Calculated properties

wurtzite-derived Mg2PN3 by r²SCAN shifted to the HSE06 gap => refractive index extrapolated to infinite wavelength 1.96, high-frequency relative permittivity 3.83, RI at 589 nm 1.99, birefringence Δn at long wavelengths 0.014, 589 nm birefringence 0.016, Abbe value 44